Computed values

V2O2(CN2) (space group P-3m1) | DFT (r2SCAN) | rms displacement along one axis at 0 K (V): 0.038 Å | rms displacement along one axis at 0 K (C): 0.056 Å | rms displacement along one axis at 0 K (O): 0.049 Å | rms displacement along one axis at 0 K (N): 0.061 Å
CdSnSbP (space group I2_12_12_1), electrons | r2SCAN + SOC (remark: The undoped crystal's own electrons and holes change the coefficient by 10 μV/K or more up to 10¹⁸ per cm³ at 600 K and up to 10¹⁹ at 900 K, and the second set's often at heavier doping and lower temperature too. Those values hang on the gap, and on giving electrons and holes the same relaxation time. r2SCAN usually makes a gap too narrow. HSE06 gives these bands a gap of 0.28 eV) | highest power factor over relaxation time (300 K): 3.0 ×10¹⁰ W/(m K² s) | highest power factor over relaxation time (600 K): 11 ×10¹⁰ W/(m K² s) | highest power factor over relaxation time (900 K): 22 ×10¹⁰ W/(m K² s)